Computed values

We ran DFT (r2SCAN) on Hf2Zr3Ge5 (I4/mmm) and found that its shear modulus is 54 GPa and its modulus of elasticity in tension is 140 GPa.
When MgZnSe2 (Pmn21) is calculated with r2SCAN+rVV10, the shear modulus is 22 GPa and the modulus of elasticity in tension is 59 GPa.
We ran DFT (r2SCAN) on BaNbF₇ (#205) and found that its shear modulus is 26 GPa and its modulus of elasticity in tension is 66 GPa.
When BaLa2O4 (R-3m) is calculated with r2SCAN+U, the shear modulus is 32 GPa and the modulus of elasticity in tension is 87 GPa.